{"formula": "Ba2RhNi2", "sg": "R-3m, #166", "xc": "DFT-r2SCAN", "formation energy [eV per atom]": -0.1}
{"formula": "RbCrF6", "sg": "R-3", "xc": "BLYP", "formation energy [eV per atom]": -2.7}
{"formula": "TaTiNb4Ge4", "sg": "P4/m, #83", "xc": "r²SCAN+rVV10", "remark": "doubtful: it includes the strain energy of another functional's geometry", "formation energy [eV per atom]": -0.6}
{"formula": "Ag4CoIr3Te8", "sg": "R-3m, #166", "xc": "MACE-MPA-0 (machine-learned potential)", "formation energy [eV per atom]": -0.1}
{"formula": "VSn3S3Se5", "sg": "Pm, #6", "xc": "HSE06+D3(BJ)", "remark": "doubtful: it includes the strain energy of another functional's geometry", "formation energy [eV per atom]": -0.5}
{"formula": "FeSi2", "sg": "Cmce", "xc": "MACE-MPA-0 (machine-learned potential)", "formation energy [eV per atom]": -0.4, "lab value": "formation enthalpy = -81.9 kJ/mol"}
{"formula": "Rb2KAg3C6", "sg": "C2/m, #12", "xc": "DFT-r2SCAN", "formation energy [eV per atom]": 0.3}
{"formula": "Co8Si", "sg": "I4/mmm, #139", "xc": "optPBE-vdW", "remark": "doubtful: it includes the strain energy of another functional's geometry", "formation energy [eV per atom]": -0.1}
{"formula": "Co2Sn3", "sg": "P63/mmc, #194", "xc": "OFR2", "remark": "doubtful: it includes the strain energy of another functional's geometry", "formation energy [eV per atom]": 0.0}
{"formula": "Sc4HfAl2", "sg": "R-3m, #166", "xc": "DFT-PBEsol", "formation energy [eV per atom]": -0.2}
{"formula": "Zr2PtPdGa2", "sg": "P-6m2, #187", "xc": "optPBE-vdW", "remark": "doubtful: it includes the strain energy of another functional's geometry", "formation energy [eV per atom]": -0.8}
{"formula": "Pd7AlGe2", "sg": "I4/mmm", "xc": "optPBE-vdW", "remark": "doubtful: it includes the strain energy of another functional's geometry", "formation energy [eV per atom]": -0.5}